DFT results

We ran r2SCAN+rVV10 on an O atom (in C3H9O3Si; bonded to C and Si; one of 2 alike) of the adsorbed product of the step O-H* + SiPh(OMe)3 → O-Si(OMe)3* + C6H6 on SiO$_2$ (amorphous, 4.1 surface OH per nm²) (adsorption density 0.69 nm⁻²) (remark: one small patch, and a learned potential made the glass; the surface is metastable, as it has a lower form; the product may have lower forms) and found that its O–C bond length is 1.43 Å, its O–Si bond length is 1.61 Å and its z − z(top heavy atom of the adsorbate-free surface) is 1.4 Å.